Cd5Hg3Se2Te6 (Pmm2, No. 25), Sb_{Te} center (site 2 of 4), 1/12 substitution by LDA (remark: doubtful) => net spin moment of the cell 0.111 μB, largest spin moment on one atom 0.033 μB
BaCa (R-3m), Y substituting for Ca, 1 in 16 by r²SCAN => substitution energy 0.74 eV
LaGa2Al2 (I4/mmm, No. 139), Sr_{La} center, 1/9 substitution by r²SCAN => lattice constant a 4.291 Å, lattice constant c 11.05 Å, mean distance from the doped site to its 16 nearest neighbours 3.407 Å, change in volume per atom 0.340 %
SnGe2SiSe8 (P-4, No. 81) by B3PW91 => computed widest gap near the Fermi level 2.933 eV, computed gap between filled and empty levels 2.933 eV
Zr2TiSnS8 (P2/m, No. 10), As_{S} center (site 2 of 4), 1/16 substitution by HSE06+D3(BJ) => computed gap between filled and empty levels 0.000 eV
Cs3RbBr4 (I4/mmm), Na substituting for Rb, 1 in 5 by r²SCAN+D3(BJ)+SOC => substitution energy 0.86 eV
ZrTiZnGa (I-4m2, No. 119), Sc_{Zr} center, 1/8 substitution by r²SCAN => lattice constant a 4.198 Å, lattice constant c 7.671 Å, mean distance from the doped site to its 12 nearest neighbours 2.876 Å, change in volume per atom -0.092 %
γ-TiAl (P4/mmm, No. 123), Ag_{Al} center, 1/16 substitution by PET-OMat-S (machine-learned potential) => substitution energy 0.84 eV
M-fergusonite LuNbO4, Pd_{Lu} center, 1/4 substitution by PBEsol+DMFT => largest lasting moment of a d shell in the paramagnet 0.779 μB, largest instantaneous moment of a d shell 1.199 μB
ordered Ta0.5Nb0.5N (P3m1, No. 156), O_{N} center (site 3 of 8), 12.5% O-doped by HSE06 => density of states within about 0.4 eV of the Fermi level 0.199 states/eV per atom
Rh2Cu2Zn3 (R-3m, No. 166) by HSE03 => elastic constant C33 232.9 GPa, elastic constant C44 33.54 GPa, Poisson's ratio (Hill average) 0.363
AgSbS2 (100) surface (P4mm, No. 99), thickness t = 8.2 Å by PBEsol => ionization energy 4.85 eV
AlB2-type TiB2 (P6/mmm, No. 191), N_{B} center, 1/16 substitution by MACE-MPA-0 (machine-learned potential) => substitution energy 1.49 eV
beta-Li3TaO4, S_{O} center (site 4 of 4), 1/16 substitution by MACE-MPA-0 (machine-learned potential) => substitution energy 4.20 eV
In2GaP3 (Pmn21, No. 31), Zn_{Ga} center, 1/4 substitution by r²SCAN => substitution energy 0.98 eV
Ag4Al (C2/m, No. 12), Au_{Ag} center, 1/24 substitution by mBEEF => density of states within about 0.4 eV of the Fermi level 0.268 states/eV per atom